- NaLiTe in F4̄3m: DFT-PBEsol (remark: without LO-TO splitting) highest zone-center phonon frequency 222 cm⁻¹
- YZnSn₂ in P4/nmm, under biaxial strain of +0.5% in the (001) plane: DFT-r2SCAN lowest optical phonon at the zone centre (negative if imaginary) 49.19 cm⁻¹
- Ti₃Ni₂Ga in P4/mmm: PBEsol+DMFT largest lasting moment of a d shell in the paramagnet 0.316 μB, largest instantaneous moment of a d shell 1.663 μB, mass enhancement of the quasiparticles 1.344
- ZrTiSi in I4/mmm, under biaxial strain of -1.2% in the (001) plane: DFT-r2SCAN calculated band gap 0.00 eV
- K3NbO4 in Imm2: AM05 calculated smallest direct gap 3.062 eV
- In₄Al₃As₂P₅ in R3m: PET-OMat-S (machine-learned potential) elastic constant C44 30.17 GPa, Poisson's ratio (Hill average) 0.270, Vickers hardness (empirical estimate) 5.196 GPa, longitudinal speed of sound in a polycrystal 5.196 km/s, transverse speed of sound in a polycrystal 2.915 km/s, elastic Debye temperature 331.4 K
- Zr₂Sn in P6₃/mmc: PET-OMat-S (machine-learned potential) shear modulus (Hill average) 49.68 GPa, Young's modulus (Hill average) 128.0 GPa, elastic constant C11 173.6 GPa, elastic constant C12 84.71 GPa, elastic constant C13 46.07 GPa, elastic constant C33 207.4 GPa
- InSb₂O₄Br in P4/mmm: r²SCAN+D4 mean electron effective mass 0.26 electron masses
- CIN in R3m, at 4 gigapascals: vdW-DF2 lowest optical phonon at the zone centre (negative if imaginary) 165.8 cm⁻¹
- NbRuBi in F4̄3m: DFT-r2SCAN formation energy -0.15 eV per atom
- Sb₂SiO₅ in Cmc2₁: DFT-PBEsol shear modulus (Hill average) 40.75 GPa, Young's modulus (Hill average) 104.1 GPa, highest zone-centre vibration of the computed cell 1037 cm⁻¹, Poisson's ratio (Hill average) 0.277, longitudinal speed of sound in a polycrystal 4.931 km/s, transverse speed of sound in a polycrystal 2.736 km/s
- BiSeI in P63mc: rVV10 bulk modulus 25 GPa
- CdHg3F8 in Pm: PBEsol+D3(BJ) volume 12.5 Å³ per atom
- HgZn₄SeTe₄ in Cm: DFT-r2SCAN calculated smallest direct gap 0.928 eV
- Ga₃B₂P₅ in Imm2, with the lattice vectors of Ga₃B₂As₅: DFT-HSE06 calculated band gap 1.69 eV
- ordered In₀.₅Al₀.₅S in Cc: PET-OMAD-S (machine-learned potential) formation energy -0.77 eV per atom
- rocksalt cadmium sulphide, under biaxial strain of +0.5% in the (110) plane: DFT (LDA) lowest optical phonon at the zone centre (negative if imaginary) 134.1 cm⁻¹
- AgHg₂GaTe₄ in I4̄2m, +2.4% equibiaxial strain in (001), other strain components zero: BEEF-vdW (remark: without LO-TO splitting) highest zone-center phonon frequency 163 cm⁻¹
- BaTiF₆ (barium hexafluorotitanate) in Fm3̄m: MVS (remark: doubtful) mean electron effective mass 5.94 electron masses
- In₇P₄Sb₃ in R3m: DFT-r2SCAN lowest optical phonon at the zone centre (negative if imaginary) 23.38 cm⁻¹, mean lattice thermal conductivity at 300 K 9.760 W/(m K), lattice thermal conductivity across the c axis at 300 K 11.06 W/(m K), lattice thermal conductivity along the c axis at 300 K 7.160 W/(m K), mean lattice thermal conductivity at 300 K with a single isotope of each element 9.798 W/(m K)
- Pb2SnCl6 in R-3m, on the lattice of Pb2SnBr6: DFT-HSE06 (remark: doubtful: a control may not isolate what it is meant to, or may not be quite as described) calculated band gap 3.11 eV
- Ta₃Ga in Pm3̄n: DFT (LDA) volume 16.4 Å³ per atom
- Pt₈Cu in I4/mmm: DFT (LDA) density of states within about 0.2 eV of the Fermi level 1.264 states/eV per atom
- Cd₂HgZnS₄ in R3m: PET-OMat-S (machine-learned potential) formation energy -0.53 eV per atom